We ran DD-r2SCANH with spin-orbit coupling on Ga₄HgP₄Se (#160) and found that its computed electronic band gap is 1.60 eV.
We ran r2SCAN+rVV10 on Ga2SiS (P-4m2) and found that its enthalpy of formation is -0.30 eV per atom.